DFT results

crystal; space group; system; lab value; method; remark; formation enthalpy [eV atom⁻¹]
monoclinic BaBiO3; C2/m; -; -; DFT-PBE; -; -1.84
Na-Sr-Ga compound NaSrGa6; P4/mmm; -; -; DFT-PBE; -; -0.11
nickel molybdenum oxide (Ni6MoO12); R-3; -; -; PBE+U; -; -1.04
AlB3N2P2; Pmm2; -; -; PBE+D3(BJ); -; -0.18
ThPt2Ge2; P4/nmm; -; -; DFT-PBEsol; -; -0.96
indium gallium aluminum nitride (In2GaAlN4); P3m1; P3m1 atomic arrangement with 30% mixed pairs; -; PET-OMAD-S (machine-learned potential); -; -0.44
ruthenium palladium nickel germanide (RuPdNi2Ge4); Pm; -; -; LAK; doubtful: it includes the strain energy of another functional's geometry; -0.19
WTi3Si2Ge2; Pmm2; -; -; DFT-PBEsol; -; -0.42
VGe2Sb; R3m; -; -; DFT (LDA); -; 0.20
breithauptite (NiSb); -; -; formation enthalpy -66.2 kJ/mol (NiAs type, 298 K); PW91; -; -0.27
Au4GeSiSb4; Amm2; -; -; DFT (r2SCAN); doubtful: it includes the strain energy of another functional's geometry; 0.20
WC-type HfS; P-6m2; -; -; revPBE; -; -1.40
Ge3Si3N8; R3; -; -; DFT-PBE; -; -0.47
Cs3HI2; P4/mmm; -; -; PET-OMat-S+D3(BJ) (machine-learned potential); -; -1.17
Mo6SbSe8; R-3; -; -; PET-OMAD-S (machine-learned potential); -; -0.47
cerium oxide (CeO2); I4_1/amd; -; CeO2 (Fm-3m): formation enthalpy -1000 kJ/mol (298 K); DFT-PBEsol; -; -3.24